DFT results

MS1 run on tetragonal CoAl5 [I4/mcm], Mn on the Co site, on 1 of 4 sublattice sites (remark: doubtful: it includes the strain energy of another functional's geometry) finished: substitution energy = 1.25 eV
r²SCAN run on tetragonal Mg2ScZn [P4mm], Cd on the Zn site, on 1 of 8 sublattice sites finished: substitution energy = 0.20 eV
MACE-MPA-0 (machine-learned potential) run on M-type GdTaO4 [C2/c], P on the O site (3-fold site), on 1 of 16 sublattice sites finished: substitution energy = 7.01 eV
DFT-LDA run on hexagonal TiGa6 [P63/mmc], Sc on the Ti site, on 1 of 6 sublattice sites (remark: doubtful: it includes the strain energy of another functional's geometry) finished: substitution energy = -0.43 eV